{"formula": "amorphous In-Ga-Zn oxide (In:Ga:Zn = 2:1:2)", "case": "O atom (bonded to 2 In and 2 Zn; 3.95 Å from the defect) at interstitial H (charge -1; as a hydroxyl; nearest metals Zn at 2.3 Å, Zn at 2.4 Å, In at 2.4 Å, Zn at 2.5 Å and Ga at 3.3 Å)", "xc": "HSE06 on r²SCAN geometries", "remark": "such values missed their lab check; a learned potential made the glass; it may ionize in a larger cell; metals trap two of the electrons, and in HSE06 such forms are almost never as stable as charge +1", "quadrupole coupling C_Q of ¹⁷O [MHz]": -1.62}
{"formula": "amorphous Ga-Zn-O with Ga:Zn = 2:1", "case": "O atom (bonded to 2 Ga and 2 Zn; 2.76 Å from the defect) at interstitial H (charge -1; as a hydroxyl; nearest metals Ga at 2.4 Å, Zn at 2.7 Å, Ga at 2.8 Å, Ga at 3.0 Å and Ga at 3.0 Å)", "xc": "HSE06 on r²SCAN geometries", "remark": "such values missed their lab check; a learned potential made the glass; metals trap two of the electrons", "quadrupole coupling C_Q of ¹⁷O [MHz]": -3.30}
{"formula": "amorphous oxide with a metal composition of In:Ga:Zn = 2:1:1", "case": "O atom (bonded to 3 In and 1 Zn; 2.67 Å from the defect) at interstitial H (charge +1; as a hydroxyl; nearest metals Ga at 2.3 Å, In at 2.6 Å, In at 2.8 Å, Ga at 3.1 Å and In at 3.2 Å)", "xc": "HSE06 on r²SCAN geometries", "remark": "such values missed their lab check; a learned potential made the glass; includes a lasting rearrangement of the glass", "quadrupole coupling C_Q of ¹⁷O [MHz]": -2.06}
{"formula": "amorphous In-Ga oxide (In:Ga = 1:2)", "case": "O atom (bonded to 2 In and 1 Ga; 3.46 Å from the defect) at an O vacancy with one H 2.7 Å away (charge -1; as H on metal; the missing O was bonded to 1 In and 2 Ga; the metals nearest to the vacant site are Ga at 0.8 Å, In at 2.3 Å, Ga at 2.8 Å, Ga at 3.2 Å and Ga at 3.5 Å)", "xc": "LAK on r²SCAN geometries", "remark": "such values missed their lab check; a learned potential made the glass; metals trap two of the electrons, and in HSE06 such forms are almost never as stable as charge +1", "quadrupole coupling C_Q of ¹⁷O [MHz]": 3.98}
{"formula": "amorphous oxide with a metal composition of In:Ga:Zn = 2:1:3", "case": "O atom (bonded to 4 Zn at 1.88 to 1.99 Å), defect-free, melt-quenched sample 6", "xc": "r²SCAN with semicore states", "remark": "such values missed their lab check; a learned potential made the glass", "quadrupole coupling C_Q of ¹⁷O [MHz]": 1.54}
{"formula": "amorphous Ga-Zn oxide (Ga:Zn = 1:2)", "case": "O atom (bonded to 3 Ga and 1 Zn at 1.87 to 2.23 Å), defect-free, quenched sample 6", "xc": "LAK on r²SCAN geometries", "remark": "such values missed their lab check; a learned potential made the glass", "quadrupole coupling C_Q of ¹⁷O [MHz]": 3.38}
{"formula": "amorphous In-Ga-O with In:Ga = 2:1", "case": "O atom (bonded to 3 In; 3.55 Å from the defect) at an O vacancy (charge +2; the missing O was bonded to 3 In and 1 Ga; nearest metals In at 2.3 Å, Ga at 2.4 Å, In at 2.5 Å, In at 3.2 Å and Ga at 3.5 Å)", "xc": "LAK on r²SCAN geometries", "remark": "such values missed their lab check; a learned potential made the glass", "quadrupole coupling C_Q of ¹⁷O [MHz]": 4.92}
{"formula": "amorphous oxide with a metal composition of In:Ga:Zn = 1:3:6", "case": "O atom (bonded to 1 Ga and 2 Zn; 2.85 Å from the defect) at interstitial H (charge +1; as a hydroxyl; nearest metals Zn at 2.5 Å, Zn at 2.5 Å, Zn at 2.6 Å, Ga at 3.1 Å and In at 3.6 Å)", "xc": "HSE06 on r²SCAN geometries", "remark": "such values missed their lab check; a learned potential made the glass; includes a lasting rearrangement of the glass", "quadrupole coupling C_Q of ¹⁷O [MHz]": 5.22}
{"formula": "amorphous oxide with a metal composition of In:Ga:Zn = 3:2:1", "case": "O atom (bonded to 1 Ga and 2 Zn at 1.80 to 1.95 Å), defect-free, melt-quenched sample 6", "xc": "r²SCAN with semicore states", "remark": "such values missed their lab check; a learned potential made the glass; the sign means little, as η is near 1", "quadrupole coupling C_Q of ¹⁷O [MHz]": -4.18}
{"formula": "amorphous Ga-Zn-O with Ga:Zn = 1:5", "case": "O atom (bonded to 4 Zn; 3.06 Å from the defect) at interstitial H (charge -1; as H on metal; nearest metals Zn at 1.6 Å, Ga at 2.6 Å, Zn at 2.7 Å, Zn at 3.0 Å and Ga at 3.0 Å)", "xc": "r2SCAN", "remark": "such values missed their lab check; a learned potential made the glass; usually not the lowest form at this charge; includes a lasting rearrangement of the glass", "quadrupole coupling C_Q of ¹⁷O [MHz]": -1.65, "field-gradient asymmetry η": 0.37}
{"formula": "amorphous InGaZnO4", "case": "O atom (bonded to 1 In and 2 Ga; 3.99 Å from the defect) at interstitial H (charge -1; as a hydroxyl; nearest metals Ga at 2.6 Å, Ga at 2.7 Å, In at 2.9 Å, Ga at 3.0 Å and Ga at 3.4 Å)", "xc": "HSE06 on r²SCAN geometries", "remark": "such values missed their lab check; a learned potential made the glass; metals trap two of the electrons, and in HSE06 such forms are almost never as stable as charge +1; includes a lasting rearrangement of the glass", "quadrupole coupling C_Q of ¹⁷O [MHz]": 5.13}
{"formula": "amorphous oxide with a metal composition of In:Ga:Zn = 4:1:1", "case": "O atom (of a hydroxyl; neighbours In at 2.11 Å (which has 6 O), In at 2.29 Å (6 O), In at 2.38 Å (6 O); H at 0.980 Å; 0.98 Å from the defect) at interstitial H (charge +1; as a hydroxyl; nearest metals In at 2.4 Å, In at 2.6 Å, In at 2.7 Å, Ga at 2.8 Å and Ga at 2.8 Å)", "xc": "r2SCAN", "remark": "such values missed their lab check; a learned potential made the glass; includes a lasting rearrangement of the glass", "quadrupole coupling C_Q of ¹⁷O [MHz]": -5.21, "field-gradient asymmetry η": 0.53}
{"formula": "amorphous In-Zn-O with In:Zn = 2:1", "case": "O atom (bonded to 3 In and 1 Zn; 3.08 Å from the defect) at an O vacancy (charge 0; the missing O was bonded to 1 In and 2 Zn; nearest metals Zn at 1.7 Å, In at 1.8 Å, Zn at 2.4 Å, In at 3.5 Å and In at 3.5 Å)", "xc": "LAK on r²SCAN geometries", "remark": "such values missed their lab check; a learned potential made the glass; includes a lasting rearrangement of the glass", "quadrupole coupling C_Q of ¹⁷O [MHz]": 3.23}
{"formula": "amorphous oxide with a metal composition of In:Ga:Zn = 1:1:4", "case": "O atom (neighbours Zn at 1.93 Å (which has 4 O), Zn at 2.04 Å (5 O), Zn at 2.05 Å (5 O), Zn at 2.14 Å (5 O); 2.7 Å from the defect) at interstitial H (charge -1; as H on metal; nearest metals Zn at 1.6 Å, Zn at 1.8 Å, Zn at 2.7 Å, Zn at 3.0 Å and Ga at 3.1 Å)", "xc": "r2SCAN", "remark": "such values missed their lab check; a learned potential made the glass; usually not the lowest form at this charge", "quadrupole coupling C_Q of ¹⁷O [MHz]": 2.72, "field-gradient asymmetry η": 0.72}
{"formula": "amorphous oxide with a metal composition of In:Ga:Zn = 1:4:1", "case": "O atom (bonded to 2 Ga and 1 Zn; 3.20 Å from the defect) at an O vacancy holding one H (charge -1; as H on metal; the missing O was bonded to 1 In, 1 Ga and 1 Zn; nearest metals Ga at 1.7 Å, In at 2.0 Å, Zn at 2.2 Å, Ga at 3.2 Å and Ga at 3.7 Å)", "xc": "r2SCAN", "remark": "such values missed their lab check; a learned potential made the glass; metals trap two of the electrons, and in HSE06 such forms are almost never as stable as charge +1", "quadrupole coupling C_Q of ¹⁷O [MHz]": 5.84, "field-gradient asymmetry η": 0.31}
{"formula": "amorphous Ga-Zn-O with Ga:Zn = 1:1", "case": "O atom (bonded to 1 Ga and 2 Zn; 3.40 Å from the defect) (the higher in coupling of 2 such) at an O vacancy holding one H (charge -1; as H on metal; the missing O was bonded to 1 Ga and 3 Zn; nearest metals Zn at 1.7 Å, Ga at 1.7 Å, Zn at 1.8 Å, Zn at 2.1 Å and Zn at 3.7 Å)", "xc": "r2SCAN", "remark": "such values missed their lab check; a learned potential made the glass; it may ionize in a larger cell; metals trap two of the electrons", "quadrupole coupling C_Q of ¹⁷O [MHz]": 5.01, "field-gradient asymmetry η": 0.42}
{"formula": "amorphous oxide with a metal composition of In:Ga:Zn = 2:3:1", "case": "O atom (bonded to 1 In, 1 Ga and 1 Zn; 3.64 Å from the defect) at interstitial H (charge -1; as a hydroxyl; nearest metals Ga at 2.4 Å, Ga at 2.5 Å, In at 2.6 Å, Ga at 2.8 Å and In at 3.2 Å)", "xc": "LAK on r²SCAN geometries", "remark": "such values missed their lab check; a learned potential made the glass; the structure isn't a minimum in HSE06; metals trap two of the electrons, and in HSE06 such forms are almost never as stable as charge +1", "quadrupole coupling C_Q of ¹⁷O [MHz]": 5.06}
{"formula": "amorphous In-Ga-O with In:Ga = 1:5", "case": "O atom (bonded to 3 Ga at 1.81 to 1.88 Å), defect-free, melt-quenched sample 8", "xc": "r²SCAN with semicore states", "remark": "such values missed their lab check; a learned potential made the glass", "quadrupole coupling C_Q of ¹⁷O [MHz]": 5.95}
{"formula": "amorphous oxide with a metal composition of In:Ga:Zn = 10:1:1", "case": "O atom (bonded to 3 In; 3.88 Å from the defect) at interstitial H (charge -1; as a hydroxyl; nearest metals In at 2.6 Å, In at 2.6 Å, In at 2.7 Å, In at 2.8 Å and In at 3.1 Å)", "xc": "HSE06 on r²SCAN geometries", "remark": "such values missed their lab check; a learned potential made the glass; it may ionize in a larger cell; metals trap two of the electrons, and in HSE06 such forms are almost never as stable as charge +1", "quadrupole coupling C_Q of ¹⁷O [MHz]": 5.04}
{"formula": "amorphous Ga-Zn oxide (Ga:Zn = 5:1)", "case": "O atom (bonded to 3 Ga and 1 Zn; to 2 Ga and 1 Zn without the defect; 2.57 Å from the defect) at an O vacancy with one H 2.4 Å away (charge -1; as H on metal; the missing O was bonded to 2 Ga and 1 Zn; the metals nearest to the vacant site are Ga at 1.5 Å, Zn at 1.7 Å, Ga at 2.1 Å, Ga at 2.6 Å and Ga at 2.9 Å)", "xc": "LAK on r²SCAN geometries", "remark": "such values missed their lab check; a learned potential made the glass; metals trap two of the electrons", "quadrupole coupling C_Q of ¹⁷O [MHz]": 1.93}
{"formula": "amorphous In-Zn-O with In:Zn = 5:1", "case": "O atom (bonded to 2 In and 2 Zn; 2.98 Å from the defect) at interstitial H (charge -1; as H on metal; nearest metals In at 1.8 Å, In at 2.3 Å, In at 2.5 Å, In at 3.1 Å and In at 3.1 Å)", "xc": "r2SCAN", "remark": "such values missed their lab check; a learned potential made the glass; usually not the lowest form at this charge; includes a lasting rearrangement of the glass; the sign means little, as η is near 1", "quadrupole coupling C_Q of ¹⁷O [MHz]": -2.56, "field-gradient asymmetry η": 0.95}
{"formula": "amorphous Ga2O3", "case": "O atom (bonded to 3 Ga; 3.44 Å from the defect) at interstitial H (charge -1; as H on metal; nearest metals Ga at 1.5 Å, Ga at 2.6 Å, Ga at 2.6 Å, Ga at 2.7 Å and Ga at 3.4 Å)", "xc": "r2SCAN", "remark": "such values missed their lab check; a learned potential made the glass; usually not the lowest form at this charge", "quadrupole coupling C_Q of ¹⁷O [MHz]": 5.23, "field-gradient asymmetry η": 0.58}
{"formula": "amorphous In-Ga-Zn oxide (In:Ga:Zn = 5:1:6)", "case": "O atom (bonded to 4 In; 2.95 Å from the defect) at interstitial H (charge +1; as a hydroxyl; nearest metals In at 2.6 Å, In at 2.7 Å, In at 2.7 Å, Zn at 2.9 Å and Ga at 2.9 Å)", "xc": "HSE06 on r²SCAN geometries", "remark": "such values missed their lab check; a learned potential made the glass; includes a lasting rearrangement of the glass", "quadrupole coupling C_Q of ¹⁷O [MHz]": 3.77}
{"formula": "amorphous In-Zn-O with In:Zn = 1:5", "case": "O atom (bonded to 2 In and 2 Zn; 3.40 Å from the defect) at an O vacancy with one H 3.5 Å away (charge -1; as H on metal; the missing O was bonded to 1 In and 3 Zn; the metals nearest to the vacant site are In at 1.6 Å, Zn at 1.9 Å, Zn at 2.6 Å, Zn at 2.6 Å and Zn at 3.0 Å)", "xc": "LAK on r²SCAN geometries", "remark": "such values missed their lab check; a learned potential made the glass; metals trap two of the electrons, and in HSE06 such forms are almost never as stable as charge +1; includes a lasting rearrangement of the glass", "quadrupole coupling C_Q of ¹⁷O [MHz]": 1.31}
{"formula": "amorphous oxide with a metal composition of In:Ga:Zn = 3:1:2", "case": "O atom (bonded to 3 In; 3.09 Å from the defect) at an O vacancy holding two H (charge 0; as two H on metals; the missing O was bonded to 2 In, 1 Ga and 1 Zn; nearest metals In at 2.0 Å, In at 2.2 Å, Ga at 2.3 Å, Zn at 2.8 Å and Ga at 3.3 Å)", "xc": "LAK on r²SCAN geometries", "remark": "such values missed their lab check; a learned potential made the glass; includes a lasting rearrangement of the glass", "quadrupole coupling C_Q of ¹⁷O [MHz]": 3.83}
{"formula": "amorphous oxide with a metal composition of In:Ga:Zn = 1:2:1", "case": "O atom (bonded to 1 In, 1 Ga and 1 Zn; 2.66 Å from the defect) at interstitial H (charge +1; as a hydroxyl; nearest metals Ga at 2.4 Å, Zn at 2.6 Å, Ga at 2.7 Å, Ga at 3.3 Å and In at 3.4 Å)", "xc": "r2SCAN", "remark": "such values missed their lab check; a learned potential made the glass", "quadrupole coupling C_Q of ¹⁷O [MHz]": 5.94, "field-gradient asymmetry η": 0.57}
{"formula": "amorphous In-Ga-O with In:Ga = 3:1", "case": "O atom (bonded to 3 In and 1 Ga; 2.92 Å from the defect) at an O vacancy (charge 0; the missing O was bonded to 3 In and 1 Ga; nearest metals Ga at 1.6 Å, In at 2.0 Å, In at 2.3 Å, In at 2.7 Å and Ga at 3.4 Å)", "xc": "LAK on r²SCAN geometries", "remark": "such values missed their lab check; a learned potential made the glass; it may ionize in a larger cell", "quadrupole coupling C_Q of ¹⁷O [MHz]": 1.64}
{"formula": "amorphous oxide with a metal composition of In:Ga:Zn = 1:1:2", "case": "O atom (bonded to 4 Zn; 3.11 Å from the defect) at an O vacancy with one H 3.7 Å away (charge -1; as H on metal; the missing O was bonded to 2 Ga and 1 Zn; the metals nearest to the vacant site are Zn at 1.4 Å, In at 1.9 Å, Zn at 2.3 Å, Ga at 3.0 Å and Zn at 3.3 Å)", "xc": "LAK on r²SCAN geometries", "remark": "such values missed their lab check; a learned potential made the glass; metals trap two of the electrons, and in HSE06 such forms are almost never as stable as charge +1", "quadrupole coupling C_Q of ¹⁷O [MHz]": 2.08}
{"formula": "amorphous In-Zn oxide (In:Zn = 1:1)", "case": "O atom (bonded to 1 In and 3 Zn; 2.55 Å from the defect) at interstitial H (charge -1; as a hydroxyl; nearest metals In at 2.2 Å, Zn at 2.3 Å, Zn at 2.3 Å, Zn at 2.5 Å and Zn at 2.8 Å)", "xc": "LAK on r²SCAN geometries", "remark": "such values missed their lab check; a learned potential made the glass; it may ionize in a larger cell; metals trap two of the electrons, and in HSE06 such forms are almost never as stable as charge +1", "quadrupole coupling C_Q of ¹⁷O [MHz]": 2.11}
{"formula": "amorphous In-Zn-O with In:Zn = 1:3", "case": "O atom (bonded to 4 Zn; 2.79 Å from the defect) at interstitial H (charge -1; as H on metal; nearest metals Zn at 1.6 Å, Zn at 1.7 Å, Zn at 2.0 Å, Zn at 2.6 Å and Zn at 3.4 Å)", "xc": "LAK on r²SCAN geometries", "remark": "such values missed their lab check; a learned potential made the glass; usually not the lowest form at this charge", "quadrupole coupling C_Q of ¹⁷O [MHz]": 2.31}
{"formula": "amorphous oxide with a metal composition of In:Ga:Zn = 1:3:2", "case": "O atom (bonded to 1 In and 2 Ga; 2.79 Å from the defect) at interstitial H (charge -1; as a hydroxyl; nearest metals Ga at 2.4 Å, Zn at 2.5 Å, In at 2.6 Å, Zn at 2.8 Å and Zn at 2.8 Å)", "xc": "HSE06 on r²SCAN geometries", "remark": "such values missed their lab check; a learned potential made the glass; metals trap two of the electrons, and in HSE06 such forms are almost never as stable as charge +1", "quadrupole coupling C_Q of ¹⁷O [MHz]": 5.39}
{"formula": "amorphous In-Ga-O with In:Ga = 1:1", "case": "O atom (bonded to 1 In and 2 Ga at 1.94 to 2.04 Å), defect-free, melt-quenched sample 7", "xc": "LAK on r²SCAN geometries", "remark": "such values missed their lab check; a learned potential made the glass", "quadrupole coupling C_Q of ¹⁷O [MHz]": 5.36}